First-principles data

We ran DFT (r2SCAN) on cubic O4SnW and found that its ρ is 6.10 g/cm3 and its cohesive energy is 5.76 eV atom⁻¹.

When 4H-SnS2 in P63mc is calculated with HSE06+D3, the calculated smallest valence-to-conduction band separation at the same k-point is 2.37 eV, the ρ is 4.64 g/cm3 and the formation energy with respect to competing phases is -81 meV/atom. In the lab, SnS2 (CdI2 type (C6), P-3m1) shows a smallest direct gap of 2.88 eV (direct transition, optical absorption). In the lab, SnS2 (P-3m1) shows a density of 4.5 g/cm³ (288 to 298 K).

We ran phonons at Γ and the response to a field (r2SCAN+rVV10) on monoclinic Lu2PbTe4 in P2/m and found that its low-frequency dielectric constant used as input to AMSET is 26.0 and its effective polar phonon frequency in energy units is 15 meV.

When B32 InLi is calculated with DFT (r2SCAN), the bulk modulus B is 39 GPa. In the lab, InLi (Fd-3m) shows a bulk modulus of 39 GPa (NaTl type).